DFT results

crystal & symmetry & case & measured & theory & remark & result \\
\hline
Ga4AlN4Sb & No. 160 & - & - & LDA & - & average DOS within approximately ±0.2 eV of the Fermi level 0.118 states/eV per atom \\
ScGe2 & No. 63 & +3.6% uniaxial strain along [001], other dimensions held & - & LDA & - & average DOS within approximately ±0.2 eV of the Fermi level 0.377 states/eV per atom; strain energy Es 13.28 meV per atom; uniaxial stress (+ tensile, − compressive) 6.590 GPa \\
ordered NbAs0.5P0.5 & No. 160 & - & - & r2SCAN & - & average DOS within approximately ±0.2 eV of the Fermi level 0.791 states/eV per atom; Fermi velocity averaged over the Fermi surface 4.525 10⁵ m/s; directionally averaged bare plasma frequency 5.506 eV; intraband plasma frequency ωp (E ∥ ab) 5.135 eV; orientation-averaged ρλ product 8.494 10⁻¹⁶ Ω m²; in-plane ρ0 × λ (⊥ c) 9.955 10⁻¹⁶ Ω m² \\
ordered YNiGe0.5Si0.5 & No. 187 & on the lattice of La2Ni2GeSi & - & PBEsol & - & average DOS within approximately ±0.2 eV of the Fermi level 0.932 states/eV per atom \\
Ta3Pd & No. 223 & - & - & PBEsol & - & average DOS within approximately ±0.2 eV of the Fermi level 1.066 states/eV per atom; polycrystalline shear modulus in the Voigt-Reuss-Hill approximation 92.63 GPa; VRH-averaged elastic modulus E 244.3 GPa; C11 430.8 GPa; C12 121.8 GPa; C44 64.91 GPa \\
Pt3Ag2 & P-3m1 & - & - & MS0 & - & average DOS within approximately ±0.2 eV of the Fermi level 0.792 states/eV per atom \\
YZnGa & No. 186 & at 4 GPa & - & MS2 & - & average DOS within approximately ±0.2 eV of the Fermi level 0.177 states/eV per atom \\
CaTiPt2Al & No. 119 & - & - & r²SCAN+SOC & - & average DOS within approximately ±0.2 eV of the Fermi level 0.769 states/eV per atom \\
Ti2WB2 & No. 127 & - & - & PBEsol & - & average DOS within approximately ±0.2 eV of the Fermi level 0.453 states/eV per atom; polycrystalline shear modulus in the Voigt-Reuss-Hill approximation 177.0 GPa; VRH-averaged elastic modulus E 427.8 GPa; C11 504.1 GPa; C12 130.3 GPa; C13 131.3 GPa \\
Sc2In2S & R-3m & - & - & r²SCAN+SOC & - & average DOS within approximately ±0.2 eV of the Fermi level 0.614 states/eV per atom \\
Y4Rh3Pd & P4/mmm & - & - & PBEsol+SOC & - & average DOS within approximately ±0.2 eV of the Fermi level 0.537 states/eV per atom \\
VZrCrRu & No. 99 & on the lattice of TaZrCrRu & - & OFR2 & doubtful & average DOS within approximately ±0.2 eV of the Fermi level 0.739 states/eV per atom; Fermi velocity averaged over the Fermi surface 3.334 10⁵ m/s; spin polarization near EF -55.94 %; max. atomic spin moment ms 1.458 Bohr magnetons \\
TaWSe3S & Pm & -0.75% biaxial strain in the (001) plane & - & HISS+SOC & - & average DOS within approximately ±0.2 eV of the Fermi level 0.342 states/eV per atom \\
Ti2CuAg3 & P-6m2 & -0.75% biaxial strain in the (11-20) plane & - & LDA (VWN) & - & average DOS within approximately ±0.2 eV of the Fermi level 0.766 states/eV per atom \\
Sn3SSe3Te2 & No. 156 & on the lattice of Pt3SSe3Te2 & - & LDA & doubtful: it relaxed to a cell whose proportions differ from the given one's by over 8% & average DOS within approximately ±0.2 eV of the Fermi level 0.340 states/eV per atom \\
Fe3Ni2 & No. 12 & - & Fe0.6Ni0.4 (alloy, Fm-3m): ordered moment = 2.44 μB (polycrystal, for Fe, 298 K, disordered, neutron scattering) & HSE06 & - & average DOS within approximately ±0.2 eV of the Fermi level 0.348 states/eV per atom; spin polarization near EF -34.67 %; max. atomic spin moment ms 3.143 Bohr magnetons \\
Ag2GaAl2 & No. 10 & - & - & HSE06 & - & average DOS within approximately ±0.2 eV of the Fermi level 0.310 states/eV per atom \\
VMo & No. 221 & - & - & WC & - & average DOS within approximately ±0.2 eV of the Fermi level 0.689 states/eV per atom; Fermi velocity averaged over the Fermi surface 6.608 10⁵ m/s \\
HfCu5Al4 & No. 123 & - & - & r²SCAN+SOC & - & average DOS within approximately ±0.2 eV of the Fermi level 0.357 states/eV per atom \\
Ba2TiMnSe6 & No. 164 & +1.5% biaxial strain in the (0001) plane & - & HSE06 & not the ground state & average DOS within approximately ±0.2 eV of the Fermi level 0.100 states/eV per atom; spin polarization near EF 88.07 %; max. atomic spin moment ms 3.702 Bohr magnetons; strain energy Es 2.895 meV per atom; half-trace of the in-plane stress tensor (compression negative) 1.214 GPa \\
rock-salt NbC & - & +2.25% uniaxial strain along [111], other dimensions held & - & LDA & - & average DOS within approximately ±0.2 eV of the Fermi level 0.374 states/eV per atom; Fermi velocity averaged over the Fermi surface 7.855 10⁵ m/s; strain energy Es 9.351 meV per atom; uniaxial stress (+ tensile, − compressive) 12.15 GPa \\
CaZn2SnSi & I-4m2 & - & - & LDA & - & average DOS within approximately ±0.2 eV of the Fermi level 0.162 states/eV per atom \\
BaCdCu & P-6m2 & - & - & HSE06 & - & average DOS within approximately ±0.2 eV of the Fermi level 0.557 states/eV per atom; Fermi velocity averaged over the Fermi surface 6.236 10⁵ m/s; polycrystalline shear modulus in the Voigt-Reuss-Hill approximation 5.84 GPa; VRH-averaged elastic modulus E 16.39 GPa; C11 41.42 GPa; C12 35.95 GPa \\
CdI2-type HfTe2 & - & - & - & rMS-RPBEl & - & average DOS within approximately ±0.2 eV of the Fermi level 0.245 states/eV per atom; Fermi velocity averaged over the Fermi surface 4.153 10⁵ m/s \\